Q: What does PBEsol on HSE06 geometries give for a defect pair of a substitutional Y impurity at the Zr site and a substitutional Ge impurity at the Zr site in monoclinic ZrO2 [P2_1/c, monoclinic] (charge 0, spin 1/2, about C1 symmetry, nucleus: Zr with 7 O at 2.07 to 2.21 Å, 2.18 Å from the atom with the most spin) (remark: a lower, rearranged state exists)?
A: The quadrupole interaction constant eQV_zz/h for zirconium-91 is -26.5 MHz and the net spin within the atom's Voronoi cell is -0.005 electrons.